Computed values

Crystal  Symmetry  Case  Functional  Result
α-ferrous sulfate  Cmcm, No. 63  neutral antisite Fe on the S sublattice (Fe<sub>S</sub>), supercell of 36 atoms  r2SCAN meta-GGA  total spin magnetic moment of the cell 32 μ_B; maximum local spin moment 3.860 μ_B
AgS<sub>2</sub>  Pa-3, No. 205  (001) facet, slab thickness = 15.3 Å  vdW-DF-cx  specific surface energy 0.5 J/m^2